{"compound": "LiVF₃", "space_group": "R3c, #161", "system": "Ti substitutional on vanadium (Ti_V), doped with 12.5% titanium", "method": "PBEsol+U", "net spin moment of the cell [μB]": 23, "largest spin moment on one atom [μB]": 2.751}
{"compound": "LiNbO2", "space_group": "P63/mmc", "system": "Ti substituting for Nb, 25% Ti", "method": "TPSS", "net spin moment of the cell [μB]": 0.980, "largest spin moment on one atom [μB]": 0.588}
{"compound": "In3GaSe4", "space_group": "P3m1", "system": "Zn substituting for Ga, 1 in 4", "method": "PBE+D3(BJ)", "remark": "doubtful: the moment doesn't fit the electron count, so bands are partly filled on this k-mesh", "net spin moment of the cell [μB]": 0.555, "largest spin moment on one atom [μB]": 0.022}
{"compound": "SiGe₃N₄O₂", "space_group": "P1, #1", "system": "neutral vacant Ge site (Va_Ge) (site 1 of 3), periodic cell with 30 atoms", "method": "DFT (PBEsol)", "net spin moment of the cell [μB]": 4, "largest spin moment on one atom [μB]": 0.385}
{"compound": "Li₃CaMnN₃", "space_group": "R-3, #148", "system": "Cu substitutional on Ca (Cu_Ca), 1 of 4 replaced", "method": "r2SCAN meta-GGA", "remark": "doubtful: the moment doesn't fit the electron count, so bands are partly filled on this k-mesh", "net spin moment of the cell [μB]": 0.744, "largest spin moment on one atom [μB]": 1.939}
{"compound": "gamma-NaFeO₂", "system": "Ni substitutional on Fe (Ni_Fe), 1 of 8 replaced", "method": "r2SCAN meta-GGA", "net spin moment of the cell [μB]": 2, "largest spin moment on one atom [μB]": 3.808}
{"compound": "Zn₄SnSiO₈", "space_group": "F-43m, #216", "system": "N substitutional on O (N_O) (1-fold site), 1 of 32 replaced", "method": "DFT (PBEsol)", "net spin moment of the cell [μB]": 1, "largest spin moment on one atom [μB]": 0.318}
{"compound": "InSc₃N₄", "space_group": "Pmm2, #25", "system": "neutral vacant N site (Va_N) (site 3 of 4), periodic cell with 32 atoms", "method": "r2SCAN meta-GGA", "remark": "doubtful", "net spin moment of the cell [μB]": 0.191, "largest spin moment on one atom [μB]": 0.010}
{"compound": "TaVO₅", "space_group": "Pmm2, #25", "system": "N substitutional on O (N_O) (site 3 of 6), doped with 5% nitrogen", "method": "LDA+U", "remark": "doubtful: the moment doesn't fit the electron count, so bands are partly filled on this k-mesh", "net spin moment of the cell [μB]": 0.875, "largest spin moment on one atom [μB]": 0.450}
{"compound": "wurtzite CdTe", "space_group": "P63mc", "system": "Mn substituting for Cd, under +1.6% of biaxial strain in the (0001) plane, 12.5% Mn", "method": "DFT (PBEsol)", "net spin moment of the cell [μB]": 5, "largest spin moment on one atom [μB]": 4.196}
{"compound": "MnPS₃", "system": "neutral vacant Mn site (Va_Mn) in a sheet, periodic cell with 30 atoms", "method": "DFT (PBE)", "remark": "not the ground state", "net spin moment of the cell [μB]": 23, "largest spin moment on one atom [μB]": 4.076}
{"compound": "Ga₁₂SbTe₈Se₃", "space_group": "P31m, #157", "system": "mid pair", "method": "r²SCAN+D4", "net spin moment of the cell [μB]": 0.000, "largest spin moment on one atom [μB]": 0.000}
{"compound": "InGa₃Se₃S", "space_group": "P3m1, #156", "system": "neutral vacant Ga site (Va_Ga) (next to 1 Ga and 3 S), +2% biaxial epitaxial strain on (0001) (ordered-phase indexing), 32-atom simulation cell", "method": "PBE+D4", "remark": "doubtful", "net spin moment of the cell [μB]": 0.000, "largest spin moment on one atom [μB]": 0.000}
{"compound": "Ge₃Si", "space_group": "C2/m, #12", "system": "Mn substitutional on Si (Mn_Si), 1 of 12 replaced", "method": "r2SCAN meta-GGA", "remark": "doubtful: the moment doesn't fit the electron count, so bands are partly filled on this k-mesh", "net spin moment of the cell [μB]": 3.498, "largest spin moment on one atom [μB]": 3.579}
{"compound": "SnSiO₄", "space_group": "Cmmm, #65", "system": "P substitutional on O (P_O) (3-fold site), 1 of 16 replaced", "method": "DFT (PBE)", "net spin moment of the cell [μB]": 1, "largest spin moment on one atom [μB]": 0.346}
{"compound": "Be₃CuO₄", "space_group": "Amm2, #38", "system": "F substitutional on O (F_O) (next to 4 Be), 1 of 16 replaced", "method": "DFT (PBEsol)", "net spin moment of the cell [μB]": 0.002, "largest spin moment on one atom [μB]": 0.003}
{"compound": "In₅P₃As₂", "space_group": "Cm, #8", "system": "neutral vacant In site (Va_In) (site 3 of 5), periodic cell with 30 atoms", "method": "DFT (PBE)", "net spin moment of the cell [μB]": 0.991, "largest spin moment on one atom [μB]": 0.104}
{"compound": "SiCO4", "space_group": "P21", "system": "Al substituting for C, 1 in 4", "method": "DFT (PBEsol)", "net spin moment of the cell [μB]": 1, "largest spin moment on one atom [μB]": 0.150}
{"compound": "YBi₂O₄Cl", "space_group": "P4/mmm, #123", "system": "S substitutional on Cl (S_Cl), 1 of 4 replaced", "method": "r2SCAN meta-GGA", "net spin moment of the cell [μB]": 1, "largest spin moment on one atom [μB]": 0.360}
{"compound": "GeSi₂N₄", "space_group": "Pm, #6", "system": "Sb substitutional on Ge (Sb_Ge) (site 1 of 2), 1 of 4 replaced", "method": "r2SCAN meta-GGA", "net spin moment of the cell [μB]": 0.999, "largest spin moment on one atom [μB]": 0.213}
{"compound": "Si5GeN8", "space_group": "Pm", "system": "C substituting for N (site 3 of 8), 1 in 16", "method": "revPBE+D3(BJ)", "net spin moment of the cell [μB]": 1, "largest spin moment on one atom [μB]": 0.800}
{"compound": "h-MgO", "space_group": "P63/mmc", "system": "neutral Mg vacancy, 32-atom cell", "method": "DFT (PBE)", "remark": "doubtful: the moment doesn't fit the electron count, so bands are partly filled on this k-mesh", "net spin moment of the cell [μB]": 1.894, "largest spin moment on one atom [μB]": 0.269}
{"compound": "La2Y3LuO9", "space_group": "Cm", "system": "neutral Y vacancy (site 2 of 3), 30-atom cell", "method": "DFT (PBE)", "net spin moment of the cell [μB]": 3.001, "largest spin moment on one atom [μB]": 0.506}
{"compound": "GeSiO₄", "space_group": "I-4, #82", "system": "B substitutional on Si (B_Si), 1 of 5 replaced", "method": "PBEsol+D3", "net spin moment of the cell [μB]": 1, "largest spin moment on one atom [μB]": 0.241}
{"compound": "tetradymite-type Sb₂SeTe₂", "space_group": "R-3m, #166", "system": "Ti substitutional on Sb (Ti_Sb), doped with 12.5% titanium", "method": "DFT (PBE)", "remark": "doubtful: the moment doesn't fit the electron count, so bands are partly filled on this k-mesh", "net spin moment of the cell [μB]": 0.880, "largest spin moment on one atom [μB]": 0.691}
{"compound": "wurtzite AlAs", "space_group": "P6₃mc, #186", "system": "Se substitutional on As (Se_As), 1 of 18 replaced", "method": "SCAN", "remark": "doubtful", "net spin moment of the cell [μB]": 0.297, "largest spin moment on one atom [μB]": 0.008}
{"compound": "LaScSi2O7", "space_group": "C2", "system": "N substituting for O (site 3 of 4), 4.76% N", "method": "DFT (PBEsol)", "net spin moment of the cell [μB]": 1, "largest spin moment on one atom [μB]": 0.692}
{"compound": "Ge3N4", "space_group": "I-43d", "system": "neutral N vacancy, 28-atom cell", "method": "r2SCAN meta-GGA", "net spin moment of the cell [μB]": 1, "largest spin moment on one atom [μB]": 0.086}
{"compound": "SrPbTi₂O₆", "space_group": "P4mm, #99", "system": "Cl substitutional on O (Cl_O) (4-fold site), doped with 8.33% chlorine", "method": "LDA+U", "net spin moment of the cell [μB]": 1, "largest spin moment on one atom [μB]": 0.752}
{"compound": "cubic WO₃", "system": "neutral H interstitial (Hᵢ), periodic cell with 32 atoms", "method": "DFT (PBEsol)", "net spin moment of the cell [μB]": 0.974}
{"compound": "SrCaTi₂O₆", "space_group": "I-42m, #121", "system": "Sb substitutional on Ti (Sb_Ti), 1 of 8 replaced", "method": "DFT (PBEsol)", "remark": "doubtful: the moment doesn't fit the electron count, so bands are partly filled on this k-mesh", "net spin moment of the cell [μB]": 0.505, "largest spin moment on one atom [μB]": 0.111}
{"compound": "Pb₃Cd₂S₃Te₂", "space_group": "Cm, #8", "system": "neutral antisite Pb on the Te sublattice (Pb_Te) (site 1 of 2), periodic cell with 30 atoms", "method": "DFT (PBE)", "remark": "doubtful", "net spin moment of the cell [μB]": 0.222, "largest spin moment on one atom [μB]": 0.124}